First-principles data

Sc2AlGaO6 [R3] | PBEsol | formation energy referenced to the R3c phases of ScAlO3 and ScGaO3 4.477 meV atom⁻¹